Computed values

With r2SCAN+rVV10, we obtain for C11H8Br3O7Re (P-1, #2) a mean Bader charge (Re) of 1.67 e, a mean Bader charge (H) of 0.28 e, a mean Bader charge (C) of 0.42 e, a mean Bader charge (O) of -1.21 e and a mean Bader charge (Br) of -0.02 e.
Calculations on Y4Sb2PTe (P2/m, #10) with r2SCAN+rVV10 yield a mean Bader charge (Y) of 1.75 e, a mean Bader charge (Sb) of -1.77 e, a mean Bader charge (P) of -1.98 e and a mean Bader charge (Te) of -1.46 e.